Crystal & Symmetry & Functional & Result \\
\hline
BaMoPO6 & P312 & DFT-PBEsol & bulk modulus K 115 GPa \\
cobalt palladium boride (CoPdB₂) & #14 & DFT (LDA) & D(E) averaged from about 0.4 eV below to about 0.4 eV above EF 0.470 states/eV per atom \\